According to r²SCAN, Ir3VLa2P4 (space group No. 115) has a worst-axis ρ_0λ of 71.9 ×10⁻¹⁶ Ω m².